Calculated properties

| crystal | symmetry | system | theory | remark | result |
|---|---|---|---|---|---|
| HfTiCu$_{3}$ | P4/nmm | - | HSE06 hybrid DFT | - | computed E$_{gap}$ 0.00 eV |
| bismuth selenoiodide (BiSeI) | P2$_{1}$/m | atomically thin sheet, 3 layers | r2SCAN+D3(BJ) | - | cleavage energy 0.23 J m-2 |
| W$_{2}$TiMoTe$_{8}$ | Pmm2 | substitutional Bi impurity at the Ti site, 1 in 4 | r2SCAN+rVV10 | - | lattice parameter along the a axis 3.601 Å; b 14.09 Å; cell parameter along the c axis 6.293 Å; average of the 6 shortest interatomic distances from the doping site 3.011 Å; per-atom volume change ΔV/V$_{0}$ 2.143 % |
| Mn$_{4}$CuS$_{8}$(001) surface | F-43m | 9.2 Å film | r2SCAN meta-GGA | not the ground state | D(E) averaged from about 0.2 eV below to about 0.2 eV above E$_{F}$ 0.222 states/eV per atom; spin polarization around the Fermi energy 97.19 %; largest local spin magnetic moment μ$_{spin}$ 3.543 μ_B |
| HgZnSeTe | P-4m2 | Cd substituting for Zn (next to 4 Te), 1 in 8 | HSE06 hybrid DFT | - | substitutional energy 0.15 eV |
| Tl$_{2}$TeCl$_{2}$Br$_{4}$ | C2/m | substitutional In impurity at the Tl site, 1 in 8 | SevenNet-l3i5 (machine-learned potential) | - | substitutional energy 0.48 eV |
| Zr$_{5}$Te$_{4}$ | I4/m | - | r2SCAN+rVV10 | - | D(E) averaged from about 0.4 eV below to about 0.4 eV above E$_{F}$ 0.632 states/eV per atom |
| TiAl3-type VPd$_{3}$(100) surface | - | 3.8 Å film | r2SCAN meta-GGA | not the ground state; doubtful | electron work function 4.79 eV |